DFT results

According to PBEsol on HSE06 geometries, Mg on B's site next to Mg on B's site in h-BN (space group P63/mmc) (at the measured lattice, charge -1, spin 1/2, about C1 symmetry, nucleus: N with 3 B at 1.41 to 1.48 Å, 2.42 Å from the atom with the most spin) (remark: this charge is never the stable one) has an a_iso(¹⁴N) of 5.01 MHz, a nitrogen-14 anisotropic hyperfine parameter (A∥ − a)/2 of 1.64 MHz, a C_Q(¹⁴N) of 0.55 MHz and an atomic spin population (Voronoi partitioning) of 0.023 electrons.
According to PBEsol on HSE06 geometries, Mg_Al-Ti_Al in AlN (charge +1, spin 1/2, about Cs symmetry, nucleus: N with 4 Al at 1.89 to 1.90 Å, 2.91 Å from the atom with the most spin) has an a_iso(¹⁴N) of 1.50 MHz, a nitrogen-14 anisotropic hyperfine parameter (A∥ − a)/2 of 3.19 MHz, a C_Q(¹⁴N) of 0.37 MHz and an atomic spin population (Voronoi partitioning) of 0.061 electrons.
At the HSE06 hybrid DFT level, B on Ga's site next to Ca on Ga's site in wurtzite GaN (space group P63mc) (charge 0, spin 1/2, about Cs symmetry, nucleus: N with 3 Ga at 1.96 Å, with the most spin) shows an a_iso(¹⁴N) of 31.8 MHz, a nitrogen-14 anisotropic hyperfine parameter (A∥ − a)/2 of 38.0 MHz, a C_Q(¹⁴N) of 4.42 MHz, an EFG asymmetry (V_xx − V_yy)/V_zz of 0.05, an atomic spin population (Voronoi partitioning) of 0.840 electrons and an integrated s spin density inside the atomic PAW sphere of 0.022 electrons.